* amorphous Si3N4 with 4.3 F and 4.3 NH per nm², band of the N-H stretch of weakly hydrogen-bonded NH bonded to two Si (one mode per cell), simulation cell of 1.2 nm²: r²SCAN+rVV10 (remark: one small patch, and a learned potential made the glass) mean length of the bonds involved in the stretch 1.012 Å, k∥ (Cartesian, interatomic, along the bond) 42.2 eV/Å², H···F hydrogen-bond length 2.42 Å
* α-cristobalite SiO2(101) with 4.9 single silanols per nm², band of the O-H stretch of OH bonded to Si (2 modes per cell) at the reacting site before the step O-H* + Mo(NtBu)2(NMe2)2 → O-Mo(NtBu)2(NMe2)* + HNMe2, 1.6 nm² cell: GGA-PBEsol mean length of the bonds involved in the stretch 0.979 Å
* a-HfO2 surface at a coverage of 6.7 F atoms per nm², band of the Hf-F stretch of F bonded to Hf (mixed with the antisymmetric Hf-O stretch of O bonded to three Hf; one mode per cell), simulation cell of 1.2 nm²: GGA-PBEsol (remark: one small patch, and a learned potential made the glass) mean length of the bonds involved in the stretch 1.895 Å
* clean Si(001)-2×1, band of the Si-Si stretch of SiH bonded to two Cl and Si (mixed with the motion of the slab's own bonds; symmetric Si-Cl stretch of Cl bonded to Si; one mode per cell) at the reacting site after the step SiH2Cl2(g) → SiHCl2* + H* (at the two atoms of one dimer (bare Si and bare Si)), 2.4 nm² cell: GGA-PBEsol (remark: the product may have lower forms) mean length of the bonds involved in the stretch 2.329 Å
* hydroxylated α-Al2O3(0001), with 15.3 bridging OH per nm², band of the O-H stretch of hydrogen-bonded OH bonded to two Al and Hf (2 modes per cell) at the reacting site after the step O-H* + Hf(MeCp)2Me(OMe) → O-Hf(MeCp)2(OMe)* + CH4, 1.4 nm² cell: GGA-PBEsol (remark: the product may have lower forms) mean length of the bonds involved in the stretch 0.999 Å
* OH/H-terminated Ge(100)-(2×1) (one of each per dimer, all OH on the same side of the dimer row), band of the symmetric N-C stretch of CH3 bonded to N (mixed with the rock of CH3 bonded to N; 3 modes per cell) at the reacting site after the step O-H* + Hf(NMe2)4 → O-Hf(NMe2)3* + HNMe2, simulation cell of 1.3 nm²: GGA-PBEsol (remark: the product may have lower forms) mean length of the bonds involved in the stretch 1.449 Å
* clean Si0.75Ge0.25(001)-2×1, band of the antisymmetric Ge-H stretch of GeH3 bonded to Si (one mode per cell) at the reacting site after the step GeH4(g) → GeH3* + H* (at the two atoms of one dimer (bare Si and bare Si)), simulation cell of 2.4 nm²: rev-vdW-DF2 (remark: the product may have lower forms) mean length of the bonds involved in the stretch 1.541 Å
* 4H-SiC(0001) slab with one H adsorbed on every first-layer Si atom, band of the symmetric Si-C stretch of CH3 bonded to Si (one mode per cell) at the reacting site after the step Si-H* + SiMe3(NMe2) → Si-SiMe3* + HNMe2, simulation cell of 1.0 nm²: rev-vdW-DF2 (remark: the product may have lower forms) mean length of the bonds involved in the stretch 1.894 Å
* AlN(0001) with 0.75 ML NH2 and 0.25 ML NH3 on the top-layer Al atoms, band of the Al-N stretch of NH2 bonded to Al (mixed with the motion of the slab's own bonds; wag of NH2 bonded to Al; the lower in wavenumber of 2 such; 11 modes per cell), simulation cell of 1.0 nm²: GGA-PBEsol (remark: the slab has an unscreened polarization field) mean length of the bonds involved in the stretch 1.868 Å